First-principles data

* triclinic Na2InVF6 in P1, triclinic: r²SCAN+U magnetic moment 0.20 μB per atom
* monoclinic Ti3TaFe in C2/m, monoclinic: DFT (r2SCAN) magnetic moment 0.00 μB per atom
* Sn2W3Cl14 in P1: r²SCAN+U+rVV10 magnetic moment 0.00 μB per atom
* CsNaPuCl6 in P-31c: r²SCAN+U magnetic moment 0.44 μB per atom
* monoclinic Zn2FeIrO6 in P21/c, monoclinic: r²SCAN+U magnetic moment 0.30 μB per atom
* monoclinic HfFe5P3 in P21/m, monoclinic: DFT (r2SCAN) magnetic moment 0.54 μB per atom
* tetragonal SrLa2Zn in P4mm, tetragonal: DFT (r2SCAN) magnetic moment 0.00 μB per atom
* Cu2Mg(PO4)2 in P1: DFT (r2SCAN) magnetic moment 0.00 μB per atom
* monoclinic CsPbVBr6 in C2, monoclinic: r²SCAN+U+rVV10 magnetic moment 0.22 μB per atom
* Rb10Au4Se in R-3m: DFT (r2SCAN) magnetic moment 0.17 μB per atom
* Ba2Y2Bi2S in I4/mmm: r²SCAN+rVV10 magnetic moment 0.00 μB per atom
* triclinic Fe3TiV2(PO4)6 in P1, triclinic: r²SCAN+U magnetic moment 0.00 μB per atom